First-principles data

| formula | symmetry | functional | mean hole effective mass m_h* [m_0] |
|---|---|---|---|
| monoclinic Cu2Ga2SeS3 | No. 5 | r2SCAN, averaged at 300 K, over all directions | 0.75 |